| compound | space group | case | functional | result |
|---|---|---|---|---|
| VPtTe4 | P2/m | +1.5% biaxial strain in the (100) plane | PBE+D3(BJ) | density of states N(E) averaged over approximately EF ± 0.2 eV 0.642 states/eV per atom; near-EF spin polarization 50.43 %; largest local spin magnetic moment μ_spin 1.573 Bohr magnetons; elastic strain energy 3.279 meV per atom; average in-plane normal stress (+ tensile, − compressive) 1.389 GPa |
| Fe2Mn2Ni5Pt | P4mm, no. 99 | -1% [001] uniaxial strain | DFT (PBEsol) | density of states N(E) averaged over approximately EF ± 0.2 eV 1.009 states/eV per atom; near-EF spin polarization -45.73 %; largest local spin magnetic moment μ_spin 3.368 Bohr magnetons |
| Si4CGe3 | Amm2 | - | GFN1-xTB (tight binding) | density of states N(E) averaged over approximately EF ± 0.2 eV 0.158 states/eV per atom |
| TaVS5 | I4mm | - | DFT (r2SCAN) | density of states N(E) averaged over approximately EF ± 0.2 eV 0.561 states/eV per atom |
| B2Fe2MnNi | Fmm2, no. 42 | shear strain of +3.6% between the [100] and [010] directions | DFT (r2SCAN) | density of states N(E) averaged over approximately EF ± 0.2 eV 0.550 states/eV per atom; near-EF spin polarization -10.75 %; largest local spin magnetic moment μ_spin 2.555 Bohr magnetons |
| CNNbTa | Pmm2, no. 25 | - | SCAN | density of states N(E) averaged over approximately EF ± 0.2 eV 0.497 states/eV per atom |
| IrRu5 | P-6m2, no. 187 | - | DFT-LDA | density of states N(E) averaged over approximately EF ± 0.2 eV 0.787 states/eV per atom |
| AgCd2Sn2 | I4_1/amd, no. 141 | - | revTPSS | density of states N(E) averaged over approximately EF ± 0.2 eV 0.394 states/eV per atom |
| Co3RhRu4 | Pmm2, no. 25 | (001) biaxial strain, ε = -1% | DFT (PBEsol) | density of states N(E) averaged over approximately EF ± 0.2 eV 1.182 states/eV per atom; near-EF spin polarization 1.54 %; largest local spin magnetic moment μ_spin 0.929 Bohr magnetons; elastic strain energy 4.675 meV per atom; average in-plane normal stress (+ tensile, − compressive) -5.964 GPa |
| AuInSSe | R3m, no. 160 | at 6 GPa | DFT-LDA | density of states N(E) averaged over approximately EF ± 0.2 eV 0.453 states/eV per atom; Fermi-surface average of vF 5.937 10⁵ m/s |
| Cu2I2Se | Pmmm, no. 47 | - | r2SCAN+D3(BJ) | density of states N(E) averaged over approximately EF ± 0.2 eV 0.926 states/eV per atom |
| BaSrNb2O6 | P4/mmm | at 20 GPa | WC | density of states N(E) averaged over approximately EF ± 0.2 eV 0.228 states/eV per atom |